DFT results

rhodium iridium zinc germanide (RhIrZnGe) (space group F4̄3m)
functional: DFT-r2SCAN
formation enthalpy: -0.36 eV per atom

calcium actinium manganese oxide (CaAc₃Mn₄O₁₂) (space group Amm2)
functional: r²SCAN+U
formation enthalpy: -2.91 eV per atom

Ta-Nb-W-Mo compound TaNb₂W₂Mo₄ (space group C2/m)
functional: DFT-r2SCAN
formation enthalpy: -0.07 eV per atom

Hf-Fe-Co compound Hf₄FeCo₃ (space group I4/mmm)
functional: DFT-r2SCAN
formation enthalpy: -0.35 eV per atom

Ta₄SiSb₂ (space group I4/mcm)
functional: DFT-r2SCAN
formation enthalpy: -0.35 eV per atom

Zr2CoCuGe2 (space group P3m1)
functional: DFT-r2SCAN
formation enthalpy: -0.65 eV per atom

C₂₀H₁₄N₂O₂ (space group P2₁/c)
functional: r²SCAN+rVV10
formation enthalpy: -0.08 eV per atom

Ca₄La₂As₃O₂ (space group I4/mmm)
functional: DFT-r2SCAN
formation enthalpy: -2.14 eV per atom

bismuth copper palladium oxide (Bi₂CuPdO₆) (space group P2₁/c)
functional: DFT-r2SCAN
formation enthalpy: -0.92 eV per atom

LaIrSiN (space group P4/nmm)
functional: DFT-r2SCAN
formation enthalpy: -1.41 eV per atom

Ho-Ni-Au compound HoNi₄Au (space group F4̄3m)
functional: DFT-r2SCAN
formation enthalpy: -0.38 eV per atom

La3Mg4Cu4 (space group Immm)
functional: DFT-r2SCAN
formation enthalpy: -0.13 eV per atom